HSE06 gives a Hf substitutional on Si (Hf_Si) in zinc-blende Si0.5Ge0.5 (F-43m, #216) (chemically ordered alloy, most stable configuration at every charge state) (remark: not checked against measurements) an isotropic principal value of the elastic dipole (positive if it expands the crystal) (charge 0) of 8.3 eV.